DFT results

| crystal | case | method | remark | result |
|---|---|---|---|---|
| free-standing (110) slab of tetragonal (P42/nmc) HfO2 with 2 cation layers | Miller indices refer to a 3.6 × 3.6 × 5.2 Å cell, 2 O per 26 Å² cell on each surface replaced by 2 F each | r2SCAN+rVV10 | not checked against measurements; the film left that phase as it relaxed, and what it became depends on the search; the k-mesh can miss a band edge | energy from the valence band maximum to the vacuum level (average of both surfaces) 7.76 eV; mean electron affinity of the two faces 2.60 eV; calculated band gap Eg (counting any surface states) 5.16 eV |
| a free-standing (011) film of 4 cation layers cut from monoclinic (P21/c) ZrO2 | bare | r2SCAN+rVV10 | not checked against measurements; the k-mesh can miss a band edge | energy from the valence band maximum to the vacuum level (average of both surfaces) 6.39 eV; mean electron affinity of the two faces 2.14 eV; calculated band gap Eg (counting any surface states) 4.25 eV |
| a free-standing (100) film of 2 cation layers cut from polar orthorhombic (Pca21) Hf0.5Zr0.5O2 | polar axis c, Hf and Zr in alternate planes, with 2 × (O replaced by 2 F) on each face per 26 Å² cell | one-shot HSE06 on r2SCAN+rVV10 orbitals and geometries | not checked against measurements; the k-mesh can miss a band edge | IP of the P+ surface 10.58 eV; ionization potential (IP) of the negative polar face 10.51 eV; electron affinity (positive polarization face) 4.26 eV; electron affinity of the negative polar surface 4.19 eV; calculated band gap Eg (counting any surface states) 6.32 eV |